We ran TASK on interstitial Si near the interface of SiO2 on Si(001) (model 3) (2.3 Å deep in a-SiO2 from interface 1, 2 O + 2 Si bonded in charge state +2, 3 Si bonded in charge state -2) (remark: one site in one model; one charge is only metastable; includes a wider rearrangement of the stack; the defect moves or rebonds away from this site; its depth differs with its charge; the same calculation in HSE06 missed its lab check) and found that its transition level above valence band of Si (+2/+1) is -0.19 eV.